Simulation summary

GGA-PBEsol run on Lu2AgP2O in C2/m (remark: without LO-TO splitting) finished: highest zone-center phonon = 486 cm⁻¹
revPBE0 run on MgSnPAs in Cc finished: computed band gap = 2.3 eV
r²SCAN run on Nb3Ir2NiZnAl2 in Amm2 (remark: doubtful) finished: electron-phonon coupling constant λ = 0.747
r²SCAN run on Rb2SrO2 in P-3m1, no. 164 finished: lowest optical phonon at the zone centre (negative if imaginary) = 61.10 cm⁻¹
GGA-PBEsol run on Ga5PSb4 in R3m, on the lattice of In5PSb4 finished: density of states within about 0.2 eV of the Fermi level = 0.083 states/eV per atom
MEAM (force field) run on CuPt4 in I4/m, no. 87 (remark: without LO-TO splitting) finished: highest zone-center phonon = 172 cm⁻¹
rev-vdW-DF2 run on La2Ir2Au in Immm, no. 71 finished: computed band gap = 0.0 eV
PET-OMAD-S (machine-learned potential) run on TaTiVSi6 in Fmm2, no. 42 finished: formation energy = -0.5 eV per atom